At the r2SCAN level, the tin cadmium mercury sulfide SnCdHg3S5 (R3m) shows a formation energy of -0.32 eV per atom.